Calculated properties

gas-phase dissociative ionization e⁻ + GaH3(thf) → GaH3⁺ (as loosely held pieces) + THF + 2 e⁻, thf: tetrahydrofuran | CCSD(T)//ωB97X-D3(BJ) (remark: not checked against measurements) | thermochemical onset at 0 K: 11.06 eV